Calculated properties

We ran DD-PBE0 on HSE06 geometries on the vacancy–aluminum complex (VO–AlSi) in hafnon (hafnium silicate) (charge 0, spin 1/2, about Cs symmetry, nucleus: O with 1 Al at 1.72 Å and 2 Hf at 2.11 to 2.13 Å, 1.72 Å from the atom with the most spin) (remark: the sign means little, as η is near 1) and found that its electric quadrupole interaction constant eQV_zz/h of O-17 is -2.51 MHz. When a Ga atom (neighbours O at 1.85, 1.85, 2.03 and 2.13 Å; H at 1.64 Å; nearest metal In at 3.03 Å; 1.64 Å from the defect) at an O vacancy holding one H (charge +1; as H on metal; the missing O was bonded to 3 In and 1 Ga; nearest metals Ga at 1.8 Å, In at 2.2 Å, In at 2.5 Å, In at 2.8 Å and In at 3.6 Å) in amorphous In-Ga-Zn oxide (In:Ga:Zn = 10:1:1) is calculated with HSE06 ΔSCF on r²SCAN geometries (remark: not checked against measurements; a learned potential made the glass; the structure isn't a minimum in HSE06; without the cell's charged background, about 0.2 eV higher per unit of positive charge), the Ga 2p core-level binding energy shift relative to the Ga average in the defect-free film is 0.09 eV. When aqueous Si–N bond cleavage in SiF3-NHSiF3 (Si3N4 cluster model) by H2O with the assistance of H3PO4 (3 further explicit waters, etchant at 1 mol/L, associative path) is calculated with B3LYP-D4/C-PCM (remark: this method missed its lab check; ωB97M-V's Si-N barriers are far below those from measured etch rates), the G(top) − G(bottom) at 25 °C for the two points that set the ωB97M-V barrier is 42.8 kJ/mol. We ran transition-state theory on HSE06-D3(BJ)//r²SCAN+rVV10 on the reaction O-SbCl2* + Te(SiMe3)2 → O-SbCl(Te(SiMe3))* + SiMe3Cl (ligand swap with a co-reactant; following O-H* + SbCl3 → O-SbCl2* + HCl; the grafted Sb is bonded to one O of the surface) on low-cristobalite SiO2(101) with 4.9 single silanol groups per square nanometre (1.63 nm² cell) (remark: not checked against measurements) and found that its log₁₀ of the first-order rate constant for reaction from the adsorbed state, in s⁻¹, at 100 °C is -0.2, its log₁₀ of the first-order rate constant for reaction from the adsorbed state, in s⁻¹, at 200 °C is 2.3, its log₁₀ of the first-order rate constant for reaction from the adsorbed state, in s⁻¹, at 300 °C is 3.9 and its log₁₀ of the first-order rate constant for reaction from the adsorbed state, in s⁻¹, at 400 °C is 5.0. We ran r²SCAN on r²SCAN+rVV10 geometries on one N2 molecule in GeSe glass (at one cell's lowest site, centred 2.8 Å from the nearest atom of the undisturbed glass, closest contact N to Se 2.94 Å) (remark: not checked against measurements; a learned potential made the glass) and found that its solution energy (relative to the free gas, negative if bound) is 0.56 eV. We ran transition-state theory with Eckart tunneling on PBE0-D3(BJ)//ωB97X-D3(BJ) on the gas-phase ligand exchange Mo((CH3)3CN)2(N(CH3)2)2 + SiH2Cl2 → Mo((CH3)3CN)2(N(CH3)2)Cl + SiH2ClN(CH3)2 (remark: not checked against measurements; overstated, as the saddle lies below the reactants) and found that its log10 of the high-pressure-limit rate constant (cm³ molecule⁻¹ s⁻¹) at 100 °C is -18.3, its log10 of the high-pressure-limit rate constant (cm³ molecule⁻¹ s⁻¹) at 200 °C is -18.1, its log10 of the high-pressure-limit rate constant (cm³ molecule⁻¹ s⁻¹) at 300 °C is -18.0 and its log10 of the high-pressure-limit rate constant (cm³ molecule⁻¹ s⁻¹) at 400 °C is -17.8. When a Si dangling-bond site (neighbours: two C, one O) near the SiO2-on-3C-SiC(001) interface (0.8 Å into the 3C-SiC from interface 1) is calculated with HSE06 (remark: one site in one model; shallow levels aren't counted), the stable charge with the Fermi level at the VBM of 3C-SiC is 1 e and the stable charge with the Fermi level at the CBM of 3C-SiC is 0.00 e. When the gas-phase reaction Mo(MeCp)(CO)(NO) + SiH3NHSiH3 → MoH(N(SiH3)2)(MeCp)(CO)(NO) (second reactant: a molecular model of an imide bridge; surface modeled: silicon nitride) is calculated with ωB97M-V//ωB97X-D3(BJ) (remark: not checked against measurements), the enthalpy barrier at 298 K with respect to the free reactants on the singlet potential energy surface is -19.9 kJ/mol. When the vacancy–oxygen complex (VB–ON) in boron nitride in No. 216 (charge 0, spin 1, about C3v symmetry, nucleus: B with 4 N at 1.51 to 1.58 Å, 1.51 Å from the atom with the most spin, mean of 3 alike) is calculated with DD-PBE0 on HSE06 geometries, the ¹¹B Fermi contact term A_iso is -8.19 MHz, the ¹¹B anisotropic hyperfine constant b (A∥ = a + 2b) is 1.13 MHz, the ¹¹B nuclear quadrupole coupling eQV_zz/h is -0.45 MHz and the net unpaired spin inside the atomic Voronoi polyhedron is -0.007 electrons. We ran rev-vdW-DF2 on an ordered monolayer of the phosphonic acid C18H39O3P (R-PO(OH)2 → RPO3* + H2, R = octadecyl) on clean Ni(111) (4.81 molecules per nm², 1 per cell) (remark: this kind of calculation missed its lab check; such tilts were far too large) and found that its tail-group tilt (from surface normal) is 36 degrees. When gaseous AsH2Br (name: bromoarsine) is calculated with binary-encounter-Bethe (BEB) theory on G0W0 levels//ωB97X-D3(BJ) (remark: not checked against measurements), the 70 eV total electron ionisation (EI) cross-section is 9.29 Å², the 100 eV total electron ionisation (EI) cross-section is 8.56 Å², the 200 eV total electron ionisation (EI) cross-section is 6.27 Å², the 500 eV total electron ionisation (EI) cross-section is 3.45 Å² and the 1000 eV total electron ionisation (EI) cross-section is 2.03 Å². When the formation of Sc(OH)2(OOH)(H2O) and Si(OH)4 from H2O2 and Si(OH)3(OSc(OH)2(H2O)) in an aqueous medium (undissociated molecules at 1 mol/L in pure water, no explicit solvent) is calculated with PBE0-D3(BJ)/SMD//B3LYP-D4 (remark: checked against only a few measurements), the ΔrG(25 °C) is 8.5 kJ/mol. We ran r²SCAN+rVV10 on initially clean Ir(100) after adsorption of 3.4 Cl atoms per nm² (1.18 nm² cell) (remark: from a provisional projection) and found that its mean ICOHP per Cl–Ir bond, added Cl with 2 Ir neighbours is -2.52 eV and its ⟨ICOBI⟩(Cl–Ir), added Cl, CN_Ir = 2 is 0.36. When the gas-phase ligand exchange Ir(acac)(cod) + TiCl4 → Ir(cod)Cl + Ti(acac)Cl3 (acac: acetylacetonate, cod: 1,5-cyclooctadiene) is calculated with transition-state theory with Eckart tunneling on ωB97M-V//ωB97X-D3(BJ) (remark: not checked against measurements; overstated, as the saddle lies below the reactants), the log10 of the high-pressure-limit rate constant (cm³ molecule⁻¹ s⁻¹) at 100 °C is -15.8, the log10 of the high-pressure-limit rate constant (cm³ molecule⁻¹ s⁻¹) at 200 °C is -15.8, the log10 of the high-pressure-limit rate constant (cm³ molecule⁻¹ s⁻¹) at 300 °C is -15.8 and the log10 of the high-pressure-limit rate constant (cm³ molecule⁻¹ s⁻¹) at 400 °C is -15.8. We ran r²SCAN+rVV10 on AlN(0001) with every outermost Al singly capped (OH:H2O = 3:1), after adsorptive uptake of 2.0 HF nm⁻² (1.00 nm² cell) (remark: a rebuilt layer, which a real surface needn't reach; the polar slab has an unscreened field; the starting surface has a lower form) and found that its average Bader charge, before surface modification, on surface Al atoms that receive 1 added F is 2.52 e, its final-state mean Bader charge of surface aluminum bonded to 1 added F is 2.53 e, its pre-modification average Al–N back-bond distance (bonds that remain unbroken) at surface Al sites that bind 1 added F is 1.874 Å and its post-modification average Al–N back-bond distance (unbroken bonds) at surface Al sites with 1 added F is 1.888 Å. We ran rev-vdW-DF2 on H2O* → OH* + H* on Mo(321) precovered with 3.6 N(CH3)2/nm² (1.11 nm² cell) (remark: this method missed its lab check on clean surfaces' barriers) and found that its forward activation barrier from the adsorbed reactant is 0.30 eV, its activation barrier for the back reaction starting from separately adsorbed products is 2.12 eV and its coverage-induced shift of the transition-state energy from its clean-surface value, both relative to the gas phase is 0.27 eV. When the recoil ejection of HfCl from the surface of aminated monoclinic HfO2(001), with 3.8 bridging NH2 and 3.8 bridging OH per nm², then modified (NH2 replaced by Cl: 0.9 per nm²) (kick along the outward normal to the group HfCl as a whole, which has 5 Hf-O bonds to the surface and whose Hf lies 2.54 Å below the highest atom, 1.06 nm² cell at 0 K, one trajectory after a recoil of 17.14 eV, the departing fragment being the kicked atoms with any ligands that hung on them, less any that have broken away) is calculated with r²SCAN molecular dynamics (remark: may be off, as the trajectory didn't conserve energy well), the inward force on the departing fragment at 13.3 fs is 4.54 eV/Å, the inward force on the departing fragment at 26.8 fs is 4.75 eV/Å, the inward force on the departing fragment at 43.3 fs is 3.68 eV/Å, the inward force on the departing fragment at 58.3 fs is 3.84 eV/Å, the inward force on the departing fragment at 77.8 fs is 4.02 eV/Å and the inward force on the departing fragment at 97.3 fs is 0.06 eV/Å. We ran r²SCAN+rVV10 on a Pca2_1 Hf0.5Zr0.5O2 (100) slab in vacuum (6 cation layers) (polar axis c, Hf and Zr in alternate planes, at +3% biaxial strain, bare) (remark: not checked against measurements; it may have no barrier to the lower form; only metastable; the k-mesh can miss a band edge) and found that its electron affinity (EA) based on the bulk conduction band edge, on the face with positive polarisation charge is 3.10 eV. We ran harmonic transition-state theory on rev-vdW-DF2 on the reaction Ni(dmap)2* → Ni(CH3N(CH3)CH2C(CH3)O)(dmap)* + H* on Al/Ni-terminated NiAl(110) precovered with 4.9 C2H5 per nm² (1.64 nm² cell, dmap: 1-dimethylamino-2-propoxide) (remark: this method missed its lab check on clean surfaces' barriers; the barrier may be too high, as the path starts above the reactants' lowest state; may be too fast, as any rise to the separated fragments isn't counted) and found that its log₁₀ of the forward rate constant kf (s⁻¹) at 200 °C is 1.5, its log₁₀ of the forward rate constant kf (s⁻¹) at 300 °C is 3.4, its log₁₀ of the forward rate constant kf (s⁻¹) at 400 °C is 4.8 and its decadic logarithm of the reactive sticking coefficient at 300 °C in the absence of blocking by the layer is -8.0. We ran PBEsol on HSE06 geometries on a Si dangling bond (backed by two Si and one O) with Sb in place of the Si (charge 0; 0.3 Å into the Si from the Si/SiO2 interface at the channel's upper face; nearest its centre are Sb at 0.0 Å, O at 2.0 Å and Si at 2.5 Å) in a stack of HfO2 on SiO2/Si(001) (remark: atoms' shifts narrowly missed their lab check; one small model of the interface) and found that its defect-induced O 1s core-level binding-energy shift without final-state effects, for an individual atom 2.0 Å from the defect centre is -0.45 eV, its defect-induced Si 2p core-level binding-energy shift without final-state effects, for an individual atom 2.5 Å from the defect centre is 0.18 eV, its defect-induced Si 2p core-level binding-energy shift without final-state effects, for an individual atom 2.6 Å from the defect centre is 0.15 eV, its defect-induced O 1s core-level binding-energy shift without final-state effects, for an individual atom 3.0 Å from the defect centre is 0.10 eV, its defect-induced O 1s core-level binding-energy shift without final-state effects, for an individual atom 3.2 Å from the defect centre is 0.06 eV and its initial-state ΔBE(Si 2p) due to the defect (single atom, lower ΔBE of 2 site types 3.5 Å from defect center) is -0.22 eV. When the etch step (*Si)2(*SiH)Si• + CHF3(g) → (*Si)2(*SiH)SiF + CHF2(g) (the dangling bond taking F from CHF3) on dimerized Si(100)-(2×1) with one terminal Si-H bond per dimer atom (1.18 nm² cell) is calculated with rev-vdW-DF2//r²SCAN+rVV10 (remark: r2SCAN+rVV10 missed its lab check on barriers; semilocal DFT tends to lower or remove radicals' barriers), the E(TS) − E(adsorbed reactants) is 0.98 eV, the barrier height relative to the separated reactants is 0.80 eV, the energy barrier for the back reaction from the adsorbed product complex is 1.25 eV and the ΔE_overall (maximum of later-state minus earlier-state energy, incl. desorption) is 0.98 eV. When one impact of a neutral 25 eV Xe atom on Cl-terminated Si0.5Ge0.5(100)-(2×1) (one Cl per dimer atom) (incident along the normal, on a line that passes 0.53 Å from Cl 2.0 Å above the top and 1.22 Å from Ge at the top, slab at 0 K, depths below the host's highest atom, negative above it) is calculated with r²SCAN molecular dynamics (remark: the slab is thin for this impact; one trajectory, not a mean), the projectile depth d(t = 97.4 fs) is -2.51 Å, the projectile depth d(t = 255.9 fs) is -1.13 Å, the projectile depth d(t = 423.9 fs) is -1.73 Å, the projectile depth d(t = 546.9 fs) is -3.40 Å and the projectile depth d(t = 693.9 fs) is -5.81 Å. When MoO2Cl2(g) + (5/2) SiH4(g) ⟶ MoSi2(s) + (1/2) SiCl4(g) + 3 H2(g) + 2 H2O(g) is calculated with optB88-vdW//rev-vdW-DF2 (remark: this method missed its lab check, putting depositions too far uphill), the electronic energy change of the reaction, ΔE is -2.16 eV, the ΔG_rxn (200 °C, each gas at 1 bar) is -2.80 eV, the ΔG_rxn (300 °C, each gas at 1 bar) is -2.97 eV and the ΔG_rxn (400 °C, each gas at 1 bar) is -3.16 eV. We ran r²SCAN molecular dynamics on the recoil ejection of H from the surface of hydroxylated monoclinic ZrO2 (001) surface with a bridging-OH density of 7.5 nm⁻² (kick along the outward normal to the H atom, which has 1 H-O bond to the surface and is outermost, 1.07 nm² cell at 0 K) (remark: not checked against measurements; a weaker kick sends it skimming sideways, and might free it in the end; from the kinematics of one elastic head-on hit from behind, so not a sputtering threshold) and found that its He ion energy at which the maximum energy transfer equals the threshold recoil energy is 9.91 eV, its Ne ion energy at which the maximum energy transfer equals the threshold recoil energy is 35.1 eV, its Ar ion energy at which the maximum energy transfer equals the threshold recoil energy is 66.3 eV, its Kr ion energy at which the maximum energy transfer equals the threshold recoil energy is 136 eV, its Xe ion energy at which the maximum energy transfer equals the threshold recoil energy is 211 eV and its critical electron-beam energy for recoil ejection is 2.92 keV. When an O atom (bonded to 3 In and 1 Ga; 2.80 Å from the defect) at an O vacancy (charge +2; the missing O was bonded to 2 In and 2 Ga; nearest metals In at 2.0 Å, Ga at 2.3 Å, Ga at 2.4 Å, In at 2.5 Å and In at 3.5 Å) in In-Ga-O in the amorphous phase (In:Ga at. ratio 1:2) is calculated with LAK on r²SCAN geometries (remark: such values missed their lab check; a learned potential made the glass), the ¹⁷O C_Q is 2.28 MHz. We ran r²SCAN+rVV10//rev-vdW-DF2 on the reaction Si2H6* → SiH3SiH2* + H* on Si-terminated PtSi(011) (axes b < a < c) precovered with 3.8 CH3 per nm² (1.58 nm² cell) (remark: the same calculation in rev-vdW-DF2 missed its lab check on clean surfaces' barriers) and found that its forward activation barrier from the adsorbed reactant is 0.25 eV, its activation barrier for the back reaction starting from separately adsorbed products is 1.82 eV and its coverage-induced shift of the transition-state energy from its clean-surface value, both relative to the gas phase is -0.02 eV. When an electrically neutral 180° domain boundary in a monolayer of TiOBr2 in the NbOI2 structure type (started between two chains, two walls per 2 cells) is calculated with PBEsol (remark: not checked against measurements; the wall may be at a saddle, and functionals differ widely), the domain wall energy (negative if stripe domains are favored) is 0.50 meV/Å and the peak polar displacement between the walls normalised to that of the uniformly polarised layer is 1. When the gas-phase dissociative electron attachment e⁻ + Pt(C2Me2)(CO)2 → Pt(C2Me2)(CO)⁻ + CO (C2Me2: 2-butyne) is calculated with B2GP-PLYP-D3(BJ)//ωB97X-D3(BJ) (remark: not checked against measurements), the reaction threshold energy from thermochemistry at 0 K is 0.69 eV. We ran optB88-vdW//rev-vdW-DF2 on HCOOH adsorbate on Ru(0001) predosed with 1.3 dmbd per square nanometre (1.59 nm² cell, dmbd: 2,3-dimethylbutadiene) (remark: the same calculation in rev-vdW-DF2 missed its lab check on clean surfaces; the clean surface's cell may differ in width) and found that its adsorption energy penalty vs. the clean surface (positive = weaker binding) is 0.08 eV. When a platinum-on-silicon substitution (PtSi) in 4H-silicon carbide in No. 186 (4H polytype, charge -1, spin 3/2, on the hexagonal site of Si, about C3v symmetry, nucleus: Pt with 4 C at 2.07 to 2.09 Å, part of the defect and with the most spin) is calculated with HSE06, the net unpaired spin inside the atomic Voronoi polyhedron is 1.064 electrons, the s-orbital spin population in the atom's PAW sphere is -0.002 electrons, the atomic p spin population ρp (PAW sphere) is 0.079 electrons and the d-orbital spin population in the atom's PAW sphere is 0.699 electrons. We ran ωB97M-V/SMD//B3LYP-D4 on Zr–N bond scission by HCl(aq) in the ZrF3-NH2 cluster model of an oxidized Zr nitride surface (3 further explicit waters, etchant at 1 mol/L, its parts already together, a path on which the metal first binds the new group) (remark: this method missed its lab check; the metal has fewer neighbors than in many solids, so may react far more easily than its film; the metal may hold too few waters; ωB97M-V's barriers on metals are below measured ones) and found that its overall free-energy barrier ΔG‡ (25 °C, largest climb from the reactants or any earlier minimum) is 45.7 kJ/mol and its log10 of the Eyring rate constant per bond (s⁻¹) at 25 °C and 1 M preassociated etchant is 4.8. When Sc on B's site in cubic BAs in F-43m (net spin 1 μB at charge +1 and 0 μB at charge 0) is calculated with DD-r²SCAN (remark: it has rearranged away from the named sites; from an extrapolated curve; such values missed their lab check), the lattice relaxation energy in charge state +1, starting from the relaxed structure of charge state 0 is 0.40 eV and the S (q = +1, from the q = 0 geometry) is 24.